Calculated properties

1. second saddle point on the path by which water cleaves the Ge–Si bond of the SiGe model compound Ge(SiH3)(OH)2-SiH3 in aqueous solution, 2 further explicit waters, in pure water, direct path with no adduct; at this point: 2 H transfers: ωB97M-V/SMD//B3LYP-D4 charge of the central Ge in Knizia's intrinsic atomic orbital scheme 1.32 e, IAO charge on the leaving Si -0.23 e
2. third transition state in the aqueous cleavage of the Ge-Ge bond of GeH(OH)2-GeH3 (a cluster model of germanium) by OH⁻ with N(CH3)4⁺, 3 further explicit waters, etchant at 1 mol/L, its parts already together, associative path; at this point: H transfer: ωB97M-V/SMD//B3LYP-D4 charge of the central Ge in Knizia's intrinsic atomic orbital scheme 1.45 e, IAO charge on the leaving Ge -0.07 e
3. initial intermediate of water attack, assisted by H3PO4, on the Ge-Si bond in GeH(SiH3)(OH)-SiH3, a cluster model for SiGe, in aqueous solution, 3 further explicit waters, etchant at 1 mol/L, direct path with no adduct; at this point: with the bond broken and a new group on the center: ωB97M-V/SMD//B3LYP-D4 charge of the central Ge in Knizia's intrinsic atomic orbital scheme 0.99 e, IAO charge on the leaving Si -0.24 e
4. fifth transition state in the aqueous cleavage of the Ge-N bond of GeF3-NHGe(OH)3 (a cluster model of the oxidised surface of a nitride of Ge) by HF, 3 further explicit waters, etchant at 1 mol/L, associative path; at this point: Ge-N breaks: ωB97M-V/SMD//B3LYP-D4 charge of the central Ge in Knizia's intrinsic atomic orbital scheme 1.91 e, IAO charge on the leaving N -0.97 e
5. the second intermediate in the aqueous cleavage of the Ge-Si bond of GeH2(OH)-SiH3 (a cluster model of SiGe) by NH2O⁻, 3 further explicit waters, etchant at 1 mol/L, associative path; at this point: with the bond broken and a new group on the center: ωB97M-V/SMD//B3LYP-D4 charge of the central Ge in Knizia's intrinsic atomic orbital scheme 1.17 e, IAO charge on the leaving Si -0.28 e
6. the third transition state in the aqueous cleavage of the Ge-Si bond of GeH(SiH3)(OH)-SiH3 (a cluster model of SiGe) by water (helped by NH3), 3 further explicit waters, etchant at 1 mol/L, associative path; at this point: H transfer: ωB97M-V/SMD//B3LYP-D4 charge of the central Ge in Knizia's intrinsic atomic orbital scheme 0.98 e, IAO charge on the leaving Si -0.02 e
7. the third transition state in the aqueous cleavage of the Ge-Ge bond of Ge(GeH3)2(OH)-GeH3 (a cluster model of germanium) by water (helped by NH3), 3 further explicit waters, etchant at 1 mol/L, associative path; at this point: H transfer: ωB97M-V/SMD//B3LYP-D4 charge of the central Ge in Knizia's intrinsic atomic orbital scheme 0.89 e, IAO charge on the leaving Ge -0.07 e